HSE06 predicts that Cs2S [No. 164] has a calculated minimum direct band gap of 3.22 eV.
r2SCAN+D4 gives Ge2AsP [No. 62] a theoretical density of 4.46 g/cm³ and an energy relative to competing phases of 18 meV atom⁻¹.
HSE06 predicts that PbLaO2Br [No. 63] has a magnetization M of 0.0 μ_B/atom.
r2SCAN gives MnRh2H [No. 119] a ΔHf of -0.2 eV per atom.
r2SCAN gives FeRh4Ir [No. 123] a highest magnetic moment on any atom of 3.21 Bohr magnetons, a saturation magnetisation μ_0M_s of 0.00 T, an unsigned degree of spin polarisation at EF of 0.0 % and a ferromagnetic stabilization energy relative to the lowest competing magnetic order of -63 meV per magnetic atom.
r2SCAN+rVV10 with independent particles and HSE06's gap, at 589 nm predicts that Cu2ZrBr6 [No. 147] has an optical birefringence at λ = 589 nm (provided ħω is below the direct bandgap) of 0.339 and a refractive index n at 589 nm (below the direct band gap) of 2.43.
r2SCAN gives MoPd4Pt4 [I4/mmm] a magnetization M of 0.0 μ_B/atom.
r2SCAN predicts that Ca4Pt3 [No. 123] has a theoretical density of 7.39 g/cm³, an energy relative to competing phases of 57 meV atom⁻¹, an atomisation energy per atom of 4.50 eV per atom and a DOS at the Fermi level of 0.32 per eV per atom.
r2SCANh gives Li2AlBS4 [No. 82] a calculated minimum direct band gap of 4.08 eV and a theoretical density of 2.16 g/cm³.
r2SCAN+D4 gives r-BN [No. 160] a ΔHf of -1.4 eV per atom. Measurements on it find a formation enthalpy of -247.6 kJ/mol (r-BN (rhombohedral), 298 K, derived from measured w-BN to r-BN transformation enthalpy, transformation enthalpy calorimetry).
HSE06 gives CaPoO3 [R3c] a ΔHf of -1.8 eV per atom.
HSE06 predicts that Al2TeO6 [No. 162] has a calculated energy gap of 3.6 eV.